cubic ThN(110) on a hexagonal GaN(11-20) substrate, lattice match 3 by r2SCAN+rVV10 -> shortest interfacial contact distance 2.09 Å, interface dipole potential -1.18 eV
face-centered cubic Au(111) on an orthorhombic YAlO3(100) substrate by r2SCAN+rVV10 -> shortest interfacial contact distance 2.31 Å, interface dipole potential 0.781 eV